methylated amorphous SiO2 (a model of SiOCH), with 2.8 Si-CH3 and 1.4 OH per nm², bis(diethylamino)silane adsorbed on a full inhibitor layer of (dimethylamino)trimethylsilane (bound by SiMe3(NMe2) + H* → SiC3H9* + C2H7N; 0.7 per nm²), 1.45 nm² cell / optB88-vdW//r2SCAN+rVV10 (remark: not checked against measurements; one patch of a glass that a learned potential made; the slab may have a lower form) / molecular adsorption energy, E(surface + molecule) − E(surface) − E(molecule) -1.07 eV
bare Mo(110), tetrakis(dimethylamido)hafnium adsorbed on a full inhibitor layer of (dimethylamino)trimethylsilane (bound by SiMe3(NMe2) → SiC5H14N* + ½ H2; 2.0 per nm²), 1.54 nm² cell / optB88-vdW//r2SCAN+rVV10 (remark: not checked against measurements) / molecular adsorption energy, E(surface + molecule) − E(surface) − E(molecule) -0.78 eV
amorphous Al2O3 with 7.2 OH per nm², H2 adsorbed on a full inhibitor layer of ethanethiol (bound by EtSH + OH* → C2H5S* + H2O; 4.5 per nm²), 1.11 nm² cell / rev-vdW-DF2//r2SCAN+rVV10 (remark: r2SCAN+rVV10 missed its lab check on layers' densities and losses; one patch of a glass that a learned potential made; the slab has a lower form) / molecular adsorption energy, E(surface + molecule) − E(surface) − E(molecule) -0.05 eV
a-Si₃N₄ with 4.3 NH₂/nm² and 4.3 NH/nm², bis(ethylcyclopentadienyl)ruthenium adsorbed on a full inhibitor layer of butanoic acid (bound by nPrCOOH + NH2* → C4H7O2* + NH3; 4.3 per nm²), 1.16 nm² supercell / rev-vdW-DF2//r2SCAN+rVV10 (remark: not checked against measurements; one patch of a glass that a learned potential made; the slab has a lower form) / molecular adsorption energy, E(surface + molecule) − E(surface) − E(molecule) -0.74 eV